{"compound": "Ga₄CdSb₄S", "space_group": "#8", "method": "HSE06 hybrid DFT", "calculated band gap [eV]": 0.83}
{"compound": "barium magnesium niobate", "space_group": "#164", "method": "HSE06 hybrid DFT", "calculated band gap [eV]": 4.28}
{"compound": "pyrargyrite (silver thioantimonite)", "method": "HSE06 hybrid DFT", "calculated band gap [eV]": 1.46, "lab value": "band gap 1.8 eV (pyrargyrite)"}
{"compound": "Hf3SiO8", "space_group": "I-42m", "method": "HSE06 hybrid DFT", "calculated band gap [eV]": 6.31}
{"compound": "Al32AsN31", "space_group": "P-43m", "method": "HSE06 hybrid DFT", "calculated band gap [eV]": 3.04}
{"compound": "ReTa₂B₂", "space_group": "#127", "method": "r2SCAN meta-GGA", "calculated band gap [eV]": 0.00}
{"compound": "Hg16Cd16O31S", "space_group": "Cm", "method": "r2SCANh", "calculated band gap [eV]": 1.74}
{"compound": "NiIn2Se4", "space_group": "P-3m1", "method": "HSE06 hybrid DFT", "calculated band gap [eV]": 1.35}
{"compound": "Cr₂NiS₄", "space_group": "#12", "method": "r2SCAN meta-GGA", "calculated band gap [eV]": 0.48}
{"compound": "ordered MgTe₀.₇₅Se₀.₂₅", "space_group": "#115", "method": "HSE06 hybrid DFT", "calculated band gap [eV]": 3.05}
{"compound": "Al₂Ti₅CN₂", "space_group": "#160", "method": "HSE06 hybrid DFT", "calculated band gap [eV]": 0.00}
{"compound": "PtSi₃P₂", "space_group": "#1", "method": "HSE06 hybrid DFT", "calculated band gap [eV]": 1.02}
{"compound": "SnBaK₂Te₄", "space_group": "#121", "method": "HSE06 hybrid DFT", "calculated band gap [eV]": 1.57}
{"compound": "Pb7AlTi8O24", "space_group": "Cm", "method": "B3LYP", "calculated band gap [eV]": 1.61}
{"compound": "ilmenite-type MgSnO3", "space_group": "R-3", "method": "HSE06 hybrid DFT", "calculated band gap [eV]": 4.51, "lab value": "MgSnO3 (phase not stated): optical gap 3.38 eV (film, direct allowed, spray-deposited from 1:1 Mg:Sn solution, annealed at 500 C, Tauc plot)"}
{"compound": "Sr6HfO8", "space_group": "Fm-3m", "method": "DD-r2SCANH with spin-orbit coupling", "calculated band gap [eV]": 6.44}
{"compound": "Y2TiN3", "space_group": "P-3m1", "method": "r2SCAN meta-GGA", "calculated band gap [eV]": 0.00}
{"compound": "NiZr2S4", "space_group": "C2/m", "method": "r2SCAN meta-GGA", "calculated band gap [eV]": 0.00}
{"compound": "Y4SiTe3", "space_group": "Cmmm", "method": "HSE06 hybrid DFT", "calculated band gap [eV]": 0.00}
{"compound": "Cs₂ZrB₂O₆", "space_group": "#166", "method": "r2SCAN meta-GGA", "calculated band gap [eV]": 4.05}
{"compound": "LaCd3As3", "space_group": "Cmcm", "method": "HSE06 hybrid DFT", "calculated band gap [eV]": 0.98}
{"compound": "MgSeO4", "space_group": "Cmcm", "method": "HSE06 hybrid DFT", "calculated band gap [eV]": 5.30}
{"compound": "VCaRbO₄", "space_group": "#11", "method": "HSE06 hybrid DFT", "calculated band gap [eV]": 5.68}
{"compound": "ZnYPO", "space_group": "#166", "method": "HSE06 hybrid DFT", "calculated band gap [eV]": 2.07}